hexagonal CaHSeI (space group P63mc, hexagonal) by r2SCAN+rVV10 → magnetic moment per atom 0.0 μB per atom